| formula | space group | theory | E_form [eV atom⁻¹] |
|---|---|---|---|
| Mg4GaSn3 | Pmm2 | r2SCAN | -0.07 |
| La6AgSe5 | C2/m | r²SCAN+rVV10 | -1.91 |
| YAuO | P4/nmm | r2SCAN | -2.44 |
| Ni2SnAs | Pmmn | r2SCAN | -0.28 |